First-principles data

DFT-r2SCAN predicts that an extra Ar atom in amorphous TiN (in one cell, at the highest saddle of the easiest endless path, with nearby atoms N 2.36, N 2.37, Ti 2.37, Ti 2.39, Ti 2.48, N 2.55, N 2.60, Ti 2.72 Å away) (remark: a learned potential made the glass) has a Bader charge on Ar of -0.17 e, an estimated argon partial volume v_Ar of 22.1 Å^3 and a greatest distance moved by a host atom (one of the titanium atoms) of 1.23 Å.
r2SCAN+rVV10 gives one Ar atom in Ta3N5 in non-crystalline form (static geometry at the minimum-energy site of one simulation cell, centre 2.82 Å from the closest atom of the guest-free glass, closest contact Ar···N = 2.90 Å) (remark: a learned potential made the glass) a Bader charge on Ar of -0.03 e, a maximum atomic displacement of the glass of 0.08 Å and a strain energy of the glass network of 0.05 eV.
DFT-r2SCAN predicts that diffusion of interstitial argon in orthorhombic Ni2Si [Pnma] (at the highest saddle along [010] from the kick-out minimum (Ar in the Si site), Ar with 5 Ni and 3 Si nearest neighbours, displaced Ni host atoms) has a Bader charge on Ar of -0.23 e and a QTAIM atomic basin volume of Ar of 12.8 Å^3.
DFT-r2SCAN predicts that one Ar atom captured by the Al monovacancy in cubic IrAl [Pm-3m] (Ar coordinated by 8 Ir and 6 Al) (remark: the real crystal is probably full of vacancies, unlike this ideal one) has a Bader charge on Ar of -0.16 e and a QTAIM atomic basin volume of Ar of 12.9 Å^3.
r2SCAN+rVV10 gives one Ar atom in amorphous Y2O3 (at one cell's bottleneck, centred 1.71 Å from the nearest atom of the undisturbed glass, closest contact Ar to O 2.61 Å, at the transition state) (remark: a learned potential made the glass; bonds of the glass change; a lower path may be missing) a Bader charge on Ar of -0.08 e, a maximum atomic displacement of the glass of 1.00 Å and a strain energy of the glass network of 2.42 eV.
r2SCAN+rVV10 gives one Ar atom in ZrSiO4 in non-crystalline form (at one cell's bottleneck, in a ring of 3 Zr, 4 Si and 7 O atoms, centred 1.46 Å from the nearest atom of the undisturbed glass, closest contact Ar to O 2.47 Å, at the transition state) (remark: a learned potential made the glass; bonds of the glass change) a Bader charge on Ar of -0.02 e, a maximum atomic displacement of the glass of 1.18 Å and a strain energy of the glass network of 1.38 eV.
r2SCAN+rVV10 gives one Ar atom in CaMgSi2O6 in non-crystalline form (at one cell's bottleneck, in a ring of 1 Ca, 2 Mg, 3 Si and 6 O atoms, centred 1.97 Å from the nearest atom of the undisturbed glass, closest contact Ar to O 2.52 Å, at the transition state) (remark: a learned potential made the glass; bonds of the glass change) a Bader charge on Ar of -0.04 e, a maximum atomic displacement of the glass of 1.88 Å, a strain energy of the glass network of 1.41 eV and a host distortion energy retained after the gas is removed of 0.63 eV.